- O3Te (R-3c): the RPA on two polymorphs RPA correction to the energy difference E − E_start 0.0 meV/atom, RPA relative energy (starting structure as zero) 0.0 meV/atom